Simulation summary

[r2SCAN+rVV10] freestanding (112)-oriented tetragonal HfO2 (P42/nmc) thin film with a thickness of 8 cation layers, Miller indices based on a 3.6 × 3.6 × 5.2 Å unit cell, each surface carrying 1 extra O in peroxide form per 36 Å² cell (remark: not checked against measurements): absolute difference in E_vac between the top and bottom surfaces = 0.00 eV